Calculated properties

DFT-HSE06 predicts that the neutral V_Sc defect in a sheet of ScSeCl (36-atom cell) has a calculated largest gap near EF of 1.242 eV, a calculated energy gap between occupied and unoccupied states of 0.959 eV, a total magnetic moment per cell of 1 Bohr magnetons and a largest atomic spin magnetic moment of 0.552 Bohr magnetons. DFT-r2SCAN predicts that MgBe3Po4 (space group P-43m, no. 215) has a cell volume per atom of 28.1 Å³/atom. DFT-HSE06 gives the Mg_Bi defect in a sheet of Bi2In2Sb2Te9 (1 in 4) (remark: doubtful) a work function φ of 5.37 eV. DFT-PBEsol predicts that the (010) CdPbAsP surface (space group Cc, no. 9) (12.9 Å film) has an E_vac − E_VBM of 4.90 eV. DFT (LDA) gives L12 Ni3Ge a DOS near EF (about ±0.4 eV) of 0.694 states/eV per atom. rev-vdW-DF2 gives Na4In3RhSe8 (space group R-3m, no. 166) an electron effective mass m* of 0.37 m0. PET-OMat-S (machine-learned potential) predicts that a neutral S vacancy (site 6 of 7) in W3VS7Se (space group P3m1) (36-atom cell, from the pure elements) (remark: doubtful: it includes the strain energy of another functional's geometry) has a defect formation enthalpy ΔHf of 3.12 eV. DFT-HSE06 gives the (001) Co8Au surface (space group I4/mmm, no. 139) (5.3 Å film) (remark: doubtful: the run may have ended in a false, metastable or unconverged electronic or spin state) a work function φ of 4.17 eV. DFT-r2SCAN gives Nb substituting for Hf (site 1 of 2) in Hf4C2SbAs (space group P-6m2) (1 in 16) (remark: doubtful) a c-axis length of 13.08 angstrom. PET-OMat-S (machine-learned potential) predicts that ordered Hf0.5Zr0.5As0.5P0.5 (space group R3m, no. 160) has a Hill shear modulus of 74.36 GPa, a modulus of elasticity (Hill average) of 187.3 GPa, a second-order elastic constant C11 of 208.0 GPa, a second-order elastic constant C12 of 66.11 GPa, a second-order elastic constant C13 of 105.3 GPa and a second-order elastic constant C33 of 204.9 GPa. PBEsol+DMFT gives the Co_Ir defect in Ti6IrBi (space group Pm-3, no. 200) (1 in 4) a max. long-lived d moment (PM state) of 0.193 Bohr magnetons and a largest instantaneous d-shell magnetic moment of 1.670 Bohr magnetons. PET-OMat-S (machine-learned potential) gives La2YNi (space group P4mm, no. 99) a lowest Γ-point phonon frequency excluding acoustic modes (imaginary reported as negative) of 53.57 cm^-1.